Computed values

We ran MACE-MPA-0+D3(BJ) (machine-learned potential) on GaAl₂B₃N₃As₃ [P6̄2m, no. 189] (remark: doubtful: it relaxed to a cell whose proportions differ from the given one's by over 8%) and found that its highest zone-center phonon frequency of the computed cell is 824.4 1/cm and its formation energy referenced to the P6̄m2 phases of GaBNAs and AlBNAs is -4.172 meV per atom.

When Li₂Cs₂BrCl₃ [P4̄m2, no. 115] is calculated with DFT (PBE), the highest zone-center phonon frequency of the computed cell is 371.2 1/cm.